Simulation summary

* YbAg2Si2 in I4/mmm: DFT-r2SCAN r2SCAN electron-phonon resistivity at 300 K in the lowest-resistivity direction 9.18 μΩ·cm, resistivity anisotropy ρ<sub>max</sub>/ρ<sub>min</sub> (r2SCAN) 1.47, electron-phonon resistivity at 77 K in the Ziman approximation 1.74 μΩ·cm, phonon-limited temperature coefficient of resistivity α (r2SCAN, 300 K) 0.374 % per K, Drude relaxation time at 300 K (r2SCAN) 20.8 fs, ħω_p (r²SCAN) 4.50 eV
* H3 Li1 Ni1 in Pm-3m, #221: DFT-r2SCAN r2SCAN electron-phonon resistivity at 300 K in the lowest-resistivity direction 3.60 μΩ·cm
* Ca3SnH in Pm-3m: DFT-r2SCAN r2SCAN electron-phonon resistivity at 300 K in the lowest-resistivity direction 26.19 μΩ·cm, resistivity anisotropy ρ<sub>max</sub>/ρ<sub>min</sub> (r2SCAN) 1, electron-phonon resistivity at 77 K in the Ziman approximation 4.67 μΩ·cm, phonon-limited temperature coefficient of resistivity α (r2SCAN, 300 K) 0.38 % per K, Drude relaxation time at 300 K (r2SCAN) 13.1 fs, ħω_p (r²SCAN) 3.78 eV
* Cu1 Sb1 Yb1 in P6<sub>3</sub>/mmc, #194: DFT-r2SCAN r2SCAN electron-phonon resistivity at 300 K in the lowest-resistivity direction 18.17 μΩ·cm, resistivity anisotropy ρ<sub>max</sub>/ρ<sub>min</sub> (r2SCAN) 5.31, phonon contribution to the resistivity at 77 K (Ziman formula, r2SCAN meta-GGA) 5.19 μΩ·cm, phonon-limited temperature coefficient of resistivity α (r2SCAN, 300 K) 0.345 % per K